First-principles data

At the r²SCAN level, AlF3 (P4/nmm) (at 600 K) shows a lattice thermal conductivity κL of an individual 100 nm crystallite along the a axis of 3.3 W/m·K, an intragrain lattice thermal conductivity along b for a grain size of 100 nm of 3.3 W/m·K and a phonon thermal conductivity in the c direction inside one 100 nm grain of 3.0 W/m·K. At the HSE06 with spin–orbit coupling level, trigonal SbS (P-3m1) shows a 300 K conductivity-to-relaxation-time ratio (undoped) of 2.7 ×10¹⁸ per Ω m s, a 600 K conductivity-to-relaxation-time ratio (undoped) of 5.6 ×10¹⁸ per Ω m s and a 900 K conductivity-to-relaxation-time ratio (undoped) of 7.5 ×10¹⁸ per Ω m s. According to r2SCAN and r2SCAN+rVV10, trigonal ytterbium diiodide (P-3m1) has an εs of 6.5. At the r2SCAN+rVV10 and r2SCAN level, orthorhombic Ga2Te2S (Imm2) shows an electron Fröhlich coupling constant of 0.498, a polaron binding energy for electrons of 13 meV, an effective mass of the electron polaron of 0.34 m₀, a Fröhlich polaron coupling constant for holes of 0.630, a hole polaron stabilization energy of 18 meV and an effective mass of the hole polaron of 0.58 m₀. At the r2SCAN+rVV10 level, C6H4CuN6O2 (P21/m) (remark: without LO-TO splitting) shows a highest optical phonon frequency at Γ of 3244 1/cm. At the r2SCAN+U level, Zn3CoAl8O16 (P-4m2) shows a u_rms of O along c at 298 K of 0.062 Å and a r.m.s. amplitude of thermal vibration of O transverse to the c-axis at T = 298 K of 0.061 Å. At the r²SCAN level, tetragonal disilver sulfate (I-42m) (remark: signs depend on the cell's orientation) shows an electro-optic tensor element r63 of -3.20 pm/V and an electro-optic tensor element r41 of -0.39 pm/V. According to r²SCAN, Ag3(SeO4)F (P-43m) has a formation energy of -0.66 eV atom⁻¹.